Q: What does r²SCAN on HSE06 geometries give for a complex of a zinc-on-tin substitution and a zinc-on-tin substitution in rutile tin(IV) oxide (charge -3, spin 1/2, about Cs symmetry, nucleus: Sn with 6 O at 2.05 to 2.07 Å, 4.81 Å from the atom with the most spin, mean of 2 alike) (remark: the isotropic part lacks core polarization)?
A: The isotropic component of the tin-119 hyperfine tensor is 14.5 MHz and the anisotropic ¹¹⁹Sn hyperfine coupling constant b (A∥ = a + 2b) is -0.76 MHz.

Task: estimate the r²SCAN with semicore states result for an In atom (bonded to 6 O at 2.12 to 2.31 Å) in amorphous InZnO_x (In/Zn = 5/1) (non-defective cell, melt-quench realization 4) (remark: such values missed their lab check, which had only other elements; a learned potential made the glass).
Answer: ¹¹⁵In quadrupolar coupling constant C_Q 111 MHz

Task: estimate the r²SCAN with semicore states result for an In atom (bonded to 5 O at 2.08 to 2.16 Å) in amorphous InGaO_x (In/Ga = 2/1) (non-defective cell, melt-quench realization 5) (remark: such values missed their lab check, which had only other elements; a learned potential made the glass).
Answer: ¹¹⁵In quadrupolar coupling constant C_Q -75 MHz

Q: What does rev-vdW-DF2//r²SCAN+rVV10 give for the reaction S(g) → S(surface) on initially clean W(110) after adsorption of 7.1 S atoms per nm² (0.85 nm² surface cell) (remark: r2SCAN+rVV10 missed its lab check)?
A: The mean energy change of the reaction on going from zero to this coverage is -6.13 eV.

Q: What does r²SCAN give for an O atom (neighbours Ga at 1.89 Å (which has 4 O), Ga at 1.93 Å (4 O), In at 2.30 Å (6 O), In at 2.32 Å (5 O)) in amorphous InGaO_x (In/Ga = 3/1) (non-defective cell, melt-quench realization 6) (remark: not checked against measurements; a learned potential made the glass)?
A: The initial-state ΔBE(O 1s) vs. the O mean in the defect-free film is 0.80 eV.

Task: estimate the r²SCAN with semicore states result for an O atom (bonded to 3 In and 1 Zn at 1.92 to 2.28 Å) in amorphous InZnO_x (In/Zn = 1/1) (non-defective cell, melt-quench realization 7) (remark: such values missed their lab check; a learned potential made the glass).
Answer: nuclear quadrupole coupling constant C_Q of ¹⁷O 1.18 MHz

Q: What does transition-state theory on HSE06-D3(BJ)//r²SCAN+rVV10 give for the etch step Cl2(g) → Cl (held as an anion, near the surface but with no covalent bond to it) + Cl (on its neighbour Si), with the surface's Si-Si parted (the first reaction of Cl2 near the Si-Si back bond of (*Si)2(*SiH)SiCl) on mono-H-terminated Si(100)-(2×1) (one H bonded to each dimer atom) (1.18 nm² surface cell) (remark: r2SCAN+rVV10 missed its lab check on barriers; a lower path may exist; a structure isn't fully relaxed; another bond may react more easily)?
A: The log10 of the rate in s⁻¹ at which a free site reacts over the barrier with the gas at 1 Torr, 25 °C is -6.6, the log10 of the rate in s⁻¹ at which a free site reacts over the barrier with the gas at 1 Torr, 250 °C is -2.6, the log10 of the rate in s⁻¹ at which a free site reacts over the barrier with the gas at 1 Torr, 600 °C is -0.3, the log10 of the rate coefficient in s⁻¹ for crossing the activation barrier from the adsorbed state, 25 °C is -1.4, the log10 of the rate coefficient in s⁻¹ for crossing the activation barrier from the adsorbed state, 250 °C is 4.4 and the log10 of the rate coefficient in s⁻¹ for crossing the activation barrier from the adsorbed state, 600 °C is 7.5.

Q: What does harmonic transition-state theory on optB88-vdW//rev-vdW-DF2 give for the decomposition of CH3OH* to CH2OH* + H* on the (321) surface of molybdenum precovered with ethylbenzene at 1.2 molecules per square nanometer (1.67 nm² cell, PhEt: ethylbenzene) (remark: the same calculation in rev-vdW-DF2 missed its lab check on clean surfaces' barriers; any barrier to entering the layer is left out)?
A: The log10 of the reactive uptake coefficient at 300 °C, excluding site blocking by the layer is -1.1.

Task: estimate the HSE06 (partly with r²SCAN force constants) + T-matrix and Boltzmann transport result for Mo on B's site in zinc-blende BP (space group F-43m) (neutral, 1 unpaired electron) (remark: the same calculation in r2SCAN missed its lab check; leaves out scattering by the defect's spin or reorientation; rough, as its electronic state depends on the k-points; the force constants are rough).
Answer: defect density threshold for 10% suppression of κph at T = 300 K 1.1e+18 cm^-3 and defect density threshold for 50% suppression of κph at T = 300 K 2.2e+19 cm^-3

Q: What does r²SCAN with HSE06 band edges give for a platinum interstitial defect in wurtzite indium mononitride (space group P6_3mc) (remark: a lower state may be missing; a further charge may be stable; this method missed its lab check)?
A: The highest thermodynamically stable charge state is 2 e and the lowest stable charge state is 0.00 e.

Task: estimate the harmonic transition-state theory on r²SCAN+rVV10//rev-vdW-DF2 result for CH2CCHC(a) → CHCCHC(a) + H(a) on the Ir(100) facet (remark: the same calculation in rev-vdW-DF2 missed its lab check on barriers).
Answer: decadic logarithm of the forward rate coefficient in s⁻¹ at 200 °C 13.0, decadic logarithm of the forward rate coefficient in s⁻¹ at 300 °C 13.1, decadic logarithm of the forward rate coefficient in s⁻¹ at 400 °C 13.1 and lg(k_rev/s⁻¹) at 300 °C, site-normalised, unit coverages 6.1

Task: estimate the harmonic transition-state theory on optB88-vdW//rev-vdW-DF2 result for the reaction chd* → cyclo[CH2CHCHCHCHCH]* + H* on Ru(0001) precovered with 1.3 PhEt per nm² (1.59 nm² cell, PhEt: ethylbenzene, chd: 1,3-cyclohexadiene) (remark: the same calculation in rev-vdW-DF2 missed its lab check on clean surfaces' barriers; any barrier to entering the layer is left out; may be too fast, as any rise to the separated fragments isn't counted).
Answer: log10 of the reactive uptake coefficient at 300 °C, excluding site blocking by the layer 0.0